Simulation summary

Calculations on the initial uptake of RuO4 after the inhibitor 1,3-dimethylimidazol-2-ylidene (100 Pa; a full layer wherever it stays) on bare Ru(0001) as against amorphous SiO2 with 4.1 × 10¹⁴ OH/cm² (precursor pressure at the surface 10 Pa) with transition-state theory on r²SCAN+rVV10 (no better than guessing on published processes) (remark: this method missed its lab check on sticking probabilities; first steps on ideal surfaces, not a film's selectivity; one patch of a glass that a learned potential made; the limits are for a further step that takes 1 s or no time; the slab has a lower form; this approach missed its lab check on selectivity; uptake on Ru(0001) may be too high; uptake on SiO2 may be too high) yield a lower limit of log10 of the uptake-rate ratio Ru(0001)/SiO2 at 350 °C of 9.1 and an upper end of the range of log10(rate on Ru(0001) / rate on SiO2) for uptake at 350 °C of 21.1.